Calculated properties

Formula, Space group, Case, Theory, Remark, Result
LuNi0.75Fe0.25O3, Pnma, random alloy, r2SCAN+U, -, ΔH_mix 7.4 meV/atom; regular-solution interaction parameter 0.198 eV per shared site; net spin magnetization 0.40 μ_B/atom; volumetric mass density 8.90 g/cm3; relative excess volume V^E/V_Vegard 0.3 %
orthorhombic TmNiGe2 (010) surface, Cmcm, terminated by Ge over Tm, DFT (r2SCAN), -, vertical relaxation of surface germanium (negative towards the centre of the slab) -0.06 angstrom
monoclinic HfO2, P2_1/c, In–F complex (In_Hf–F_i), hybrid DFT (HSE06), In_Hf–F_i(0) can rearrange into a lower defect; the host may rearrange around In_Hf–F_i(0); In_Hf–F_i can rearrange into a lower defect, magnetic moment (q = 0) 0 μ_B
monoclinic LaB3O6, C2/c, Mg incorporated on the La sublattice (Mg_La), hybrid DFT (HSE06), further charges may be stable, E(0/-1) - E_VBM 0.89 eV; E_CBM - E(0/-1) 6.50 eV
GaAs, -, C–N complex (C_As–N_As), DFT (r2SCAN), -, minimum energy found with respect to the nearest pair for charge -1 and defect–defect distance 5.67 Å -0.17 eV
beta-Si3N4, P6_3/m, "missing N atom (v_N), Wyckoff position 2c at (1/3, 2/3, 0.25)", r2SCAN with HSE06 band edges, further charges may be stable, no. of unpaired e⁻ (charge +1) 0.00; no. of unpaired e⁻ (charge 0) 1; no. of unpaired e⁻ (charge -1) 0.00; no. of unpaired e⁻ (charge -2) 1; no. of unpaired e⁻ (charge -3) 0.00
NiTi3S6, R-3, "(0001) surface, ending in half a plane of Ni over 3 S", DFT (r2SCAN), -, vertical relaxation of surface nickel (negative towards the centre of the slab) -0.67 angstrom
tetragonal Hg2TeS (110) surface, P-4m2, terminated by half a layer of Hg over TeS, r2SCAN+rVV10, -, mean in-plane tensile surface stress 0.4 N/m
Rb2WO4, C2/m, "(001) surface, ending in 2 O over W", DFT (r2SCAN), -, vertical relaxation of surface oxygen (negative towards the centre of the slab) -0.10 angstrom
orthorhombic Ba2IrCuAl4, Amm2, -, DFT (r2SCAN), -, mean atomic volume 23.9 Å³/atom
monoclinic Ge5Te6 (10-1) surface, C2/m, terminated by Ge5Te6 over Ge5Te6, r2SCAN+rVV10, -, mean in-plane tensile surface stress 0.5 N/m
tetragonal Fe7Ir (001) surface, P4/mmm, terminated by 2 Fe over 2 Fe and FeIr, DFT (r2SCAN), -, electron work function 3.72 eV
AgP15, P-1, "(1-10) surface, ending in AgP3 over 2 P, from the bulk band edges", r2SCAN+rVV10, -, ionisation energy 5.15 eV
triclinic AlVO4, P-1, "missing vanadium atom (Va_V), Wyckoff site 2i, x = 0.0, y = 0.5, z = 0.76", r2SCAN with HSE06 band edges, further charges may be stable, E(+1/0) - E_VBM 2.42 eV; E_CBM - E(+1/0) 2.29 eV; E(0/-1) - E_VBM 2.72 eV; E_CBM - E(0/-1) 1.99 eV; E(-1/-3) - E_VBM 3.68 eV; E_CBM - E(-1/-3) 1.03 eV
monoclinic Y2RhSi2, C2/m, dilute Sb impurity, DFT (r2SCAN), it replaces Si, dissolution enthalpy under solute-saturated conditions 0.87 eV; volume change 9.0 Å³ per solute atom
monoclinic Ca(SCN)2, C2/c, N-on-S antisite (N_S), r2SCAN with HSE06 band edges, -, no. of unpaired e⁻ (charge +1) 0.00; no. of unpaired e⁻ (charge 0) 1; no. of unpaired e⁻ (charge -1) 0.00
orthorhombic YScO3, Ibca, "Mg incorporated on the Sc sublattice (Mg_Sc), Wyckoff site 8b, x = 0.25, y = 0.25, z = 0.25", r2SCAN with HSE06 band edges, -, E(0/-1) - E_VBM 1.01 eV; E_CBM - E(0/-1) 4.60 eV
monoclinic Sr5Ge2N6, C2/c, missing Ge atom (v_Ge), hybrid DFT (HSE06), -, E(0/-1) - E_VBM 2.24 eV; E_CBM - E(0/-1) 0.26 eV
tetragonal AgCd2GaSe4, I-42m, Si incorporated on the Ga sublattice (Si_Ga), hybrid DFT (HSE06), -, E(+1/0) - E_VBM 1.43 eV; E_CBM - E(+1/0) 0.01 eV
cinnabar (HgS), -, "S-on-Hg antisite (S_Hg), at the allowed chemical potentials that minimize its formation energy", r2SCAN+rVV10 with HSE06 band edges, further charges may be stable, energy of formation for net charge +2 with the electron chemical potential at the VBM 0.46 eV; energy of formation for net charge 0 with the electron chemical potential at the VBM 1.29 eV
tetragonal ZnBr2, I4_1/acd, "Nd incorporated on the Zn sublattice (Nd_Zn), at the allowed chemical potentials that minimize its formation energy", r2SCAN+rVV10 with HSE06 band edges, -, energy of formation for net charge +1 with the electron chemical potential at the VBM -1.06 eV; energy of formation for net charge 0 with the electron chemical potential at the VBM 2.47 eV; energy of formation for net charge -1 with the electron chemical potential at the VBM 6.39 eV
tetragonal Sc11Ge10, I4/mmm, "neutral missing Ge atom (v_Ge), Wyckoff position 8h (0.38, 0.38, 0), in the Ge-rich limit", DFT (r2SCAN), -, formation energy of the unrelaxed defect 0.85 eV; change in total magnetization 0.0 μ_B
Ti0.762Sn0.238O2, P4_2/mnm, random substitutional alloy, DFT (r2SCAN), -, mean separation between nearest-neighbor tin and oxygen atoms 2.05 angstrom; mean separation between nearest-neighbor titanium and oxygen atoms 1.97 angstrom
monoclinic ZrO2, -, Hf–F complex (Hf_Zr–F_i), hybrid DFT (HSE06), Hf_Zr–F_i can rearrange into a lower defect; F_i can rearrange into a lower defect, binding energy Eb (> 0 is attractive) for Fermi energy at mid-gap 0.00 eV; binding energy Eb (> 0 is attractive) for Fermi energy at the conduction band edge 0.00 eV